Crystal & Space group & Theory & Remark & Energy relative to the P3221 phase [meV atom⁻¹] \\
\hline
cubic Se & Pm-3m & PET-MAD-S 1.6 (machine-learned potential) & doubtful: it includes the strain energy of another functional's geometry & 240.5 \\
fluorite-type SiO2 & Fm-3m & TPSS & doubtful: it includes the strain energy of another functional's geometry & 1204 \\
beta-HgS & F-43m & LDA (VWN) & doubtful: it includes the strain energy of another functional's geometry & -7.52 \\
rutile GeO2 & - & PBEsol & doubtful & -84.75 \\
monoclinic Te & C2/m & PBE & doubtful: it includes the strain energy of another functional's geometry & 36.70 \\
HgTe & F-43m & rSCAN & doubtful: it includes the strain energy of another functional's geometry & -59.02 \\
trigonal SnO2 & P3_121 & PBE & - & 0.00 \\
tetragonal AlBiO4 & I-4 & PBE & doubtful: it includes the strain energy of another functional's geometry & 12.15 \\